According to HSE06, the V_O-La_Hf complex in ordered Hf0.5Zr0.5O2 [Pc] (polar orthorhombic phase, Hf and Zr in alternate (001) planes, charge 0, spin 1/2, on the O site with 2 Hf and 1 Zr at a mean 2.11 Å, about C1 symmetry, nucleus: Zr with 6 O at 2.04 to 2.23 Å, with the most spin) (remark: the isotropic part is numerically unsure by about 3 MHz; the isotropic part lacks core polarization) has an isotropic ⁹¹Zr hyperfine coupling a of -97.5 MHz.
At the HSE06 level, the K_i-Zr_Si complex in low quartz (SiO2) (charge 0, spin 1/2, about C1 symmetry, nucleus: Zr with 4 O at 1.98 to 2.03 Å, part of the defect and with the most spin) (remark: hardly checked against measurements for such a metal; this charge is never the stable one; much of the isotropic part may be the PAW potential's error; the isotropic part is numerically unsure by about 3 MHz; the orbital term is left out, and may be large; the isotropic part lacks core polarization) shows an isotropic ⁹¹Zr hyperfine coupling a of -355 MHz.
At the r2SCAN on HSE06 geometries level, the point defect Ba_Zr in baddeleyite (ZrO2) (charge -1, spin 1/2, about C1 symmetry, nucleus: Zr with 7 O at 2.02 to 2.35 Å, 2.14 Å from the atom with the most spin) (remark: this charge is never the stable one; the isotropic part is numerically unsure by about 3 MHz; the isotropic part lacks core polarization; in a test radical the isotropic part was over 25% off the all-electron value) shows an isotropic ⁹¹Zr hyperfine coupling a of 1.51 MHz.
According to r2SCAN on HSE06 geometries, F on O's site next to Y on Zr's site in ZrSiO4 [I41/amd] (charge +1, spin 1/2, about C1 symmetry, nucleus: Zr with 8 O at 2.07 to 2.31 Å, 2.2 Å from the atom with the most spin) (remark: the isotropic part is numerically unsure by about 3 MHz; the isotropic part lacks core polarization; in a test radical the isotropic part was over 25% off the all-electron value) has an isotropic ⁹¹Zr hyperfine coupling a of 7.62 MHz.